DFT results

crystal, case, theory, remark, shortest Ni-C bond distance [Å], maximum Ni–C bond length [Å], height above the topmost non-hydrogen atom of the adsorbate-free surface [Å]
bare Pnma-NiSi(010) (shortest cell edge along b), "Ni atom (bonded to 8 C) of intact adsorbed NiCp2, at a coverage of 0.89/nm²", r2SCAN+rVV10, "the thin slab distorts; the surface is metastable, as it has a lower form; partly dissociated, with a bond stretched by over 18%", 1.90, 2.15, 4.1